According to r2SCAN, HO₅SSm (P2₁/c) has a field gradient Vzz (H) of 4.06 ×10²¹ V/m², a field gradient's asymmetry (H) of 0.02, a quadrupole coupling size (H) of 0.281 MHz, a highest NQR line (H) of 0.212 MHz, a field gradient Vzz (S) of 1.67 ×10²¹ V/m² and a field gradient's asymmetry (S) of 0.50. According to r2SCAN, alpha-Cu₃O₈V₂ has a field gradient Vzz (V) of -2.02 ×10²¹ V/m², a field gradient's asymmetry (V) of 0.31, a quadrupole coupling size (V) of 2.54 MHz and a highest NQR line (V) of 0.538 MHz. According to r2SCAN, B₂FeTa₂ (Cmmm) has a field gradient Vzz (B) of -0.15 ×10²¹ V/m², a field gradient's asymmetry (B) of 0.21, a quadrupole coupling size (B) of 0.147 MHz and a highest NQR line (B) of 0.074 MHz. At the r2SCAN level, CoGe₃Zr (Cmmm) shows a field gradient Vzz (Zr) of 1.48 ×10²¹ V/m², a field gradient's asymmetry (Zr) of 0.72, a quadrupole coupling size (Zr) of 6.29 MHz, a highest NQR line (Zr) of 1.74 MHz, a field gradient Vzz (Co) of -2.43 ×10²¹ V/m² and a field gradient's asymmetry (Co) of 0.49.